Calculated properties

We ran PBEsol on the band of the antisymmetric Hf-Cl stretch of Cl bonded to Hf (2 modes per cell) at the reacting site after the step C-H* + HfCl4 → C-HfCl3* + HCl on H-terminated diamond(111) (one H per surface C atom) (cell area 0.9 nm²) (remark: the product may have lower forms) and found that its mean length of the bonds involved in the stretch is 2.316 Å.
We ran rev-vdW-DF2 on the band of the Si-H stretch of SiH2 bonded to two Si (the higher in wavenumber of 2 such; one mode per cell) at the reacting site before the step Cl* + H* → HCl(g) (with one atom from each of two neighbouring top atoms that aren't dimerised (SiH-Cl and SiH-H); each site atom also has an outer H) on otherwise H-covered Si(001)-2×1 (2.4 nm² cell) and found that its mean length of the bonds involved in the stretch is 1.494 Å.
We ran PBEsol on the band of the O-H stretch of hydrogen-bonded OH bonded to two Al (the highest in wavenumber of 3 such; one mode per cell) at the reacting site after the step O-H* + MoF6 → O-MoF5* + HF on hydroxylated α-Al2O3(0001) slab bearing 15.3 bridging OH per square nanometer of surface (cell area 1.4 nm²) (remark: the product may have lower forms) and found that its mean length of the bonds involved in the stretch is 0.971 Å.
When the band of the Ge-H stretch of GeH bonded to three Ge (2 modes per cell) at the reacting site before the step Si2H6(g) → Si2H5* + H* (at two bonded surface atoms (bare Ge and bare Ge)) on Ge(110) with adsorbed H covering the rest of the surface (cell area 1.4 nm²) is calculated with PBEsol, the mean length of the bonds involved in the stretch is 1.555 Å.